DFT-PBEsol gives monoclinic Zr3Ta2C5 (space group C2/m, No. 12) a near-Fermi-level density of states (DOS, window half-width ≈ 0.2 eV) of 0.245 states/eV per atom, a Hill shear modulus of 202.4 GPa, a Young's modulus E in the Hill approximation of 488.9 GPa, a νH of 0.208, a polycrystalline P-wave velocity of 7.523 km/s and a polycrystalline transverse sound velocity of 4.570 km/s.

DFT-r2SCAN predicts that tetragonal Nb2FePd (space group P4/mmm, No. 123) has a near-Fermi-level density of states (DOS, window half-width ≈ 0.4 eV) of 0.865 states/eV per atom.

HISS predicts that the tetragonal Y5CuGa4 (110) surface (space group P4/mmm, No. 123) (9.8 Å thin film) has an E_vac − EF of 3.45 eV.

DFT (LDA) predicts that the tetragonal PdCuZnAl (110) surface (space group P4mm, No. 99) (10.7 Å thin film) has an E_vac − EF of 4.80 eV.

DFT-HSE06 gives the hexagonal KZnSb (11-20) surface (space group P-6m2, No. 187) (11.2 Å thin film) a surface energy γ of 0.43 J/m².

DFT-HSE06 gives a neutral Sc vacancy (VSc) in tetragonal ScPd5In2 (space group I4/mmm, No. 139) (32-atom supercell, referenced to the pure elements) (remark: doubtful: it includes the strain energy of another functional's geometry) a formation energy of 4.98 eV.

r²SCAN+SOC gives the (0001) surface of Au2Bi3 (space group P63/mmc) (6.7 Å film) an E_vac − EF of 4.31 eV.

BEEF-vdW gives the hexagonal YbNiAl (10-10) surface (space group P-62m, No. 189) (22.8 Å thin film) (remark: doubtful) a near-Fermi-level density of states (DOS, window half-width ≈ 0.2 eV) of 0.567 states/eV per atom.

GW (G₀W₀@r²SCAN) gives a Sb substitutional on Te (SbTe) in tetragonal Rb2NaLiTe2 (space group P-4m2, No. 115) (1-in-8 replacement) (remark: doubtful) a calculated largest energy gap near the Fermi level of 1.414 eV.

DFT-r2SCAN gives the (110) surface of zinc-blende AlAs (space group F-43m) (16.1 Å film) a conduction band minimum below the vacuum level of 4.25 eV. Measurements on AlAs (F-43m) find an electron affinity of 3.56 eV.

SCAN gives the tetragonal TaMoO4 (100) surface (space group I4_1md, No. 109) (10.3 Å thin film) (remark: doubtful: it includes the strain energy of another functional's geometry) a surface energy γ of 1.42 J/m².

DFT-r2SCAN predicts that a neutral S vacancy (next to 6 Y) in MgY2S3 (space group P-3m1) (24-atom cell) has a near-Fermi-level density of states (DOS, window half-width ≈ 0.4 eV) of 0.331 states/eV per atom.

DFT-r2SCAN predicts that a 2D sheet of ZrVTe4 has an E_vac − EF of 5.23 eV.

DFT-r2SCAN predicts that the (100) surface of Pu2Rh2In (space group P4/mbm) (11.1 Å film) has a net magnetization of 2.05 μB per atom.

vdW-DF-cx gives a Ba substitutional on Ca (BaCa) in orthorhombic CaMgNi2In4 (space group Amm2, No. 38) (1-in-4 replacement) a near-Fermi-level density of states (DOS, window half-width ≈ 0.4 eV) of 0.431 states/eV per atom.

HISS gives the rhombohedral Ga4BAs4Sb (11-20) surface (space group R3m, No. 160) (5.9 Å thin film) a calculated band gap of 0.90 eV.

optB88-vdW predicts that Cl substituting for O (site 1 of 2) in 6H-BaRuO3 (space group P63/mmc) (1 in 18) has a near-Fermi-level density of states (DOS, window half-width ≈ 0.4 eV) of 0.696 states/eV per atom.

DFT (LDA) gives a neutral Ti vacancy (VTi) (next to 12 Ti) in tetragonal Ti4Zn (space group I4/mmm, No. 139) (supercell size: 25 atoms, chemical potential limit: Ti-rich) (remark: doubtful: it includes the strain energy of another functional's geometry) a formation energy of 2.44 eV.

DFT-r2SCAN gives tetragonal Nb2Ni (space group I4/mcm, No. 140) a volume of 15.6 Å³ per atom.

DFT-HSE06 predicts that the tetragonal WIr (110) surface (space group P4/mmm, No. 123) (7.8 Å thin film) has an E_vac − EF of 4.90 eV.

WC gives orthorhombic antimony oxysulfide (Sb2OS2) (space group Cmc2_1, No. 36) (remark: doubtful: it relaxed to a cell whose proportions differ from the given one's by over 8%) a bulk modulus B0 of 53 GPa.

DFT-PBEsol gives a neutral Sn vacancy (VSn) (site 2 of 4) in monoclinic Sn5Ge7 (space group P2, No. 3) (supercell size: 24 atoms, chemical potential limit: Sn-rich) a formation energy of 2.20 eV.

vdW-DF2 predicts that a Nb substitutional on Si (NbSi) in orthorhombic copper zinc silicon selenide (Cu2ZnSiSe4) (space group Pmn2_1, No. 31) (1-in-4 replacement) has a calculated energy gap between occupied and unoccupied states of 0.215 eV.

DFT-r2SCAN predicts that the monoclinic CuGeSiP3 (010) surface (space group Cm, No. 8) (7.5 Å thin film) has an IP of 5.27 eV.